crystal; case; method; remark; quadrupole coupling C_Q of ⁷¹Ga [MHz]; field-gradient asymmetry η
low-density a-InGaZnO4 (ρ = 4.75 g/cm³); "Ga atom (bonded to 4 O; 3.93 Å from the defect) at an O vacancy holding one H (charge +1; as H on metal; the missing O was bonded to 2 In and 1 Zn; nearest metals In at 2.1 Å, Zn at 2.5 Å, In at 2.6 Å, Zn at 2.9 Å and Zn at 3.7 Å)"; DFT (r2SCAN); "such values missed their lab check; a learned potential made the glass"; 17.7; 0.35